Q: What does r2SCAN+rVV10 give for CaSHI in P63mc?
A: The calculated density is 3.08 g/cm³, the energy relative to competing phases is 15 meV atom⁻¹ and the atomization energy per atom is 3.63 eV/atom.

Task: estimate the r2SCAN+rVV10 result for Ga2SiTe in P-3m1.
Answer: calculated density 4.80 g/cm³, energy relative to competing phases 101 meV atom⁻¹, atomization energy per atom 3.45 eV/atom and D(EF) 0.10 per eV per atom

Task: estimate the DFT-r2SCAN result for Rb2MgO2 in Ibam.
Answer: calculated density 3.98 g/cm³, energy relative to competing phases 3 meV atom⁻¹ and atomization energy per atom 3.60 eV/atom

Task: estimate the r2SCAN+rVV10 result for Ho5AsTe5 in C2/m.
Answer: calculated density 7.88 g/cm³, energy relative to competing phases 14 meV atom⁻¹ and D(EF) 0.32 per eV per atom

Q: What does r2SCAN+rVV10 give for Pt2AgSe3 in P-3m1?
A: The calculated density is 10.00 g/cm³, the energy relative to competing phases is -13 meV atom⁻¹ and the atomization energy per atom is 4.28 eV/atom.

Q: What does DFT-r2SCAN give for Bi15PdSc16S48 in P1?
A: The calculated density is 4.81 g/cm³, the energy relative to competing phases is 58 meV atom⁻¹ and the atomization energy per atom is 4.31 eV/atom.

Task: estimate the DFT-r2SCAN result for Ga4As2O9 in Pbam.
Answer: calculated density 5.15 g/cm³, energy relative to competing phases 11 meV atom⁻¹ and atomization energy per atom 4.65 eV/atom

Q: What does r2SCAN+rVV10 give for zinc-blende vanadium arsenide?
A: The calculated density is 4.62 g/cm³, the atomization energy per atom is 4.08 eV/atom and the D(EF) is 0.312 per eV per atom.
When VAs (Pnma) is measured, the density is 6.28 g/cm³.

Q: What does r2SCAN+rVV10 give for SbSe2 in C2/m?
A: The calculated density is 5.64 g/cm³, the energy relative to competing phases is -2 meV atom⁻¹ and the atomization energy per atom is 2.98 eV/atom.

Task: estimate the DFT-r2SCAN result for Y12Si5S28 in P3.
Answer: calculated density 3.67 g/cm³, energy relative to competing phases 19 meV atom⁻¹ and atomization energy per atom 5.30 eV/atom
When Y6Si2.5S14 (alloy, hexagonal, P63) is measured, the density is 3.749 g/cm³ (173 K, X-ray density).

Task: estimate the DFT-r2SCAN result for rhombohedral aluminum carbide in R-3m.
Answer: calculated density 2.98 g/cm³ and atomization energy per atom 5.54 eV/atom
Measurements on Al4C3 (R-3m) find a density of 2.99 g/cm³ (specific gravity).

Task: estimate the DFT-r2SCAN result for SnCu2Tl2Te4 in Fmm2.
Answer: calculated density 7.36 g/cm³, energy relative to competing phases 24 meV atom⁻¹ and atomization energy per atom 2.92 eV/atom

Q: What does DFT-r2SCAN give for Sn15CuFe48 in Fmm2?
A: The calculated density is 8.37 g/cm³, the energy relative to competing phases is 71 meV atom⁻¹, the atomization energy per atom is 4.25 eV/atom and the D(EF) is 0.45 per eV per atom.

Q: What does DFT-r2SCAN give for SnMo3Nb3Si in R3?
A: The calculated density is 8.97 g/cm³, the energy relative to competing phases is 41 meV atom⁻¹, the atomization energy per atom is 5.79 eV/atom and the D(EF) is 0.38 per eV per atom.

Q: What does DFT-r2SCAN give for OsMnDy in Imma?
A: The calculated density is 12.61 g/cm³, the energy relative to competing phases is -46 meV atom⁻¹ and the D(EF) is 0.66 per eV per atom.

Task: estimate the DFT-PBEsol result for YRh2Ge2 in I4/mmm.
Answer: calculated density 8.56 g/cm³, energy relative to competing phases -25 meV atom⁻¹ and D(EF) 0.50 per eV per atom

Task: estimate the DFT-r2SCAN result for Ti2TaInC2 in P63/mmc.
Answer: calculated density 8.40 g/cm³, atomization energy per atom 6.67 eV/atom and D(EF) 0.291 per eV per atom

Task: estimate the r2SCAN+rVV10 result for ordered GeSe0.875S0.125 in P-1.
Answer: calculated density 5.18 g/cm³, energy relative to competing phases 30 meV atom⁻¹ and atomization energy per atom 3.62 eV/atom

Q: What does DFT-r2SCAN give for Nb48BeSi15 in P1?
A: The calculated density is 7.49 g/cm³, the energy relative to competing phases is 22 meV atom⁻¹, the atomization energy per atom is 6.43 eV/atom and the D(EF) is 0.60 per eV per atom.

Task: estimate the DFT-r2SCAN result for NbSc7N8 in Fm-3m.
Answer: calculated density 4.82 g/cm³, energy relative to competing phases 9 meV atom⁻¹, atomization energy per atom 6.65 eV/atom and D(EF) 0.14 per eV per atom

Q: What does DFT-r2SCAN give for ScYSe3 in Pnma?
A: The calculated density is 5.07 g/cm³, the energy relative to competing phases is 22 meV atom⁻¹ and the atomization energy per atom is 5.21 eV/atom.

Task: estimate the DFT-r2SCAN result for RuTh2 in I4/mcm (nonmagnetic calculation).
Answer: calculated density 12.28 g/cm³, atomization energy per atom 6.40 eV/atom and D(EF) 0.905 per eV per atom

Q: What does DFT-r2SCAN give for Bi4HgPd6Sr in P-1?
A: The calculated density is 11.07 g/cm³, the energy relative to competing phases is 49 meV atom⁻¹, the atomization energy per atom is 3.37 eV/atom and the D(EF) is 0.39 per eV per atom.

Task: estimate the r2SCAN+rVV10 result for LiNaTe in P4/nmm.
Answer: calculated density 3.55 g/cm³, energy relative to competing phases -21 meV atom⁻¹ and atomization energy per atom 2.91 eV/atom

Task: estimate the DFT-r2SCAN result for Zr5C3Sb2 in R-3m.
Answer: calculated density 7.18 g/cm³, energy relative to competing phases 7 meV atom⁻¹, atomization energy per atom 6.57 eV/atom and D(EF) 0.40 per eV per atom

Q: What does DFT-r2SCAN give for MoSc in Fd-3m?
A: The calculated density is 6.45 g/cm³, the energy relative to competing phases is 177 meV atom⁻¹, the atomization energy per atom is 4.65 eV/atom and the D(EF) is 1.61 per eV per atom.

Task: estimate the r2SCAN+rVV10 result for W11Ta5 in Pm.
Answer: calculated density 18.65 g/cm³, energy relative to competing phases 25 meV atom⁻¹, atomization energy per atom 8.47 eV/atom and D(EF) 0.37 per eV per atom

Task: estimate the r2SCAN+rVV10 result for GaInSe3 in P61.
Answer: calculated density 5.26 g/cm³, energy relative to competing phases -10 meV atom⁻¹ and atomization energy per atom 3.44 eV/atom

Task: estimate the DFT-r2SCAN result for Cu3Ni2La in P6/mmm.
Answer: calculated density 8.44 g/cm³, energy relative to competing phases -3 meV atom⁻¹, atomization energy per atom 4.35 eV/atom and D(EF) 0.33 per eV per atom

Q: What does DFT-r2SCAN give for Cu2Sr3Ge3 in Pnma?
A: The calculated density is 5.15 g/cm³, the energy relative to competing phases is 41 meV atom⁻¹, the atomization energy per atom is 3.60 eV/atom and the D(EF) is 0.54 per eV per atom.

Task: estimate the r2SCAN+rVV10 result for CdTlLiSe3 in Cm.
Answer: calculated density 5.68 g/cm³, energy relative to competing phases 5 meV atom⁻¹ and atomization energy per atom 2.94 eV/atom

Task: estimate the r2SCAN+rVV10 result for AgLiO in I4/mmm.
Answer: calculated density 5.58 g/cm³, energy relative to competing phases 9 meV atom⁻¹ and atomization energy per atom 3.67 eV/atom